We ran r²SCAN ΔSCF on HSE06 geometries on a Hf atom (bonded to 6 O at 1.92 to 2.22 Å; 4.0 Å from the defect's centre; 1.7 Å into the monoclinic HfO2 from the interface) at interstitial H (charge +1; 0.5 Å into the amorphous SiO2 from the interface) in a stack of monoclinic HfO2(001) film on an amorphous SiO2 substrate (remark: atoms' shifts narrowly missed their lab check; one small model of the interface; the frozen core made Hf's shifts 21% too large in test molecules) and found that its core-level Hf 4f binding-energy shift (relative to the same atom without the defect) is 0.31 eV.

We ran r²SCAN ΔSCF on a Hf atom (bonded to 5 O at 1.99 to 2.25 Å, 1 F at 2.11 Å and 1 Pt at 3.20 Å; bonded to the added F; 3.0 Å into the monoclinic HfO2(010) from the electrode's outer plane) at F on O's site (2.4 Å into the monoclinic HfO2(010) from the electrode's outer plane) in a stack of monoclinic HfO2(010) between Pt(111) electrodes (remark: atoms' shifts narrowly missed their lab check; one small model of the interface; the frozen core made Hf's shifts 21% too large in test molecules) and found that its core-level Hf 4f binding-energy shift (relative to the same atom without the defect) is 0.37 eV.

When a Hf atom (bonded to 6 O at 2.02 to 2.16 Å; 2.3 Å from the defect's centre; 6.5 Å into the orthorhombic Hf0.5Zr0.5O2 from the interface) at an O vacancy (charge +2; 5.9 Å into the orthorhombic Hf0.5Zr0.5O2 from the interface) in a stack of orthorhombic Hf0.5Zr0.5O2(100)/amorphous SiO2 stack is calculated with r²SCAN ΔSCF on HSE06 geometries (remark: atoms' shifts narrowly missed their lab check; one small model of the interface; the alloy is an ordered stand-in; the frozen core made Hf's shifts 21% too large in test molecules), the core-level Hf 4f binding-energy shift (relative to the mean line inside the orthorhombic Hf0.5Zr0.5O2 without the defect) is 0.32 eV.

When a Hf atom (bonded to 5 O at 1.94 to 2.56 Å and 1 S at 2.93 Å; 2.0 Å from the defect's centre; 1.4 Å into the amorphous HfO2 from the interface) at an O dangling bond (backed by two Hf) (charge -1; 1.2 Å into the amorphous HfO2 from the interface) in a stack of amorphous HfO2 on monolayer WS2 is calculated with r²SCAN ΔSCF on HSE06+D3(BJ) geometries (remark: atoms' shifts narrowly missed their lab check; one small model of the interface; the frozen core made Hf's shifts 21% too large in test molecules), the core-level Hf 4f binding-energy shift (relative to the same atom without the defect) is -0.69 eV.